Calculated properties

Within optB88-vdW//r2SCAN+rVV10, (ethylcyclopentadienyl)(pyrrolyl)ruthenium adsorbed on bare TiN(100) (1.16 nm² cell) (remark: not checked against measurements; a lower, reacted state exists) is found to have a molecular ΔE_ads (negative for binding) of -1.66 eV.

Within r2SCAN+rVV10, tetrakis(dimethylamido)hafnium adsorbed on a full inhibitor layer of (dimethylamino)dimethyl(octyl)silane (bound by SiMe2(nOct)(NMe2) → SiC12H28N* + ½ H2; 1.9 per nm²), less one molecule per cell, on bare Ru(0001) (1.57 nm² cell) (remark: not checked against measurements; a better pose may have been missed; the reference layer relaxed to a lower form) is found to have a molecular ΔE_ads (negative for binding) of -1.23 eV.

Tetrakis(ethylmethylamido)hafnium adsorbed on hydroxylated α-cristobalite SiO₂(101) (4.9 single silanols/nm²) (1.63 nm² supercell) was studied in HSE06-D3(BJ)//r2SCAN+rVV10 (remark: not checked against measurements), where its molecular ΔE_ads (negative for binding) equals -1.25 eV.

Within optB88-vdW//r2SCAN+rVV10, tricarbonyl(cycloheptatriene)molybdenum adsorbed on a full inhibitor layer of butylphosphonic acid (bound by BuPO3H2 → PC4H10O3* + ½ H2; 5.4 per nm²) on bare W(110) (1.48 nm² cell) (remark: not checked against measurements) is found to have a molecular ΔE_ads (negative for binding) of -0.81 eV.

Within r2SCAN+rVV10, H2 adsorbed on Ru(dmbd)(CO)₂* on a-HfO₂ (6.7 OH per nm²), formed via Ru(dmbd)(CO)₃ → Ru(dmbd)(CO)₂* + CO (1.19 nm² supercell) (remark: not checked against measurements; one patch of a glass that a learned potential made; the precursor's own reaction is doubtful) is found to have a molecular ΔE_ads (negative for binding) of -0.13 eV.

Within optB88-vdW//r2SCAN+rVV10, triisobutylaluminium adsorbed on a full inhibitor layer of aniline (bound by aniline → C6H6N* + ½ H2; 5.4 per nm²), less one molecule per cell, on bare Cu(111) (1.48 nm² cell) (remark: not checked against measurements) is found to have a molecular ΔE_ads (negative for binding) of -0.96 eV.